Crystal & System & Method & Remark & Electron affinity [eV] \\
\hline
LaCl$_{3}$ (lanthanum trichloride) & 2D sheet & DFT-PBEsol & - & 3.45 \\
SnGeSSe & 2D sheet, uniaxially strained by +1% along a shortest lattice vector & DFT-PBEsol & doubtful: the k-points may have missed a band edge, or a crossing of bands & 3.73 \\
W$_{2}$SSe$_{3}$ & 2D sheet & DFT-PBE & doubtful & 3.78 \\
Sb$_{2}$SeTe$_{2}$ & 2D sheet, uniaxially strained by +3% along a shortest lattice vector & PBE+D3(BJ) & - & 4.62 \\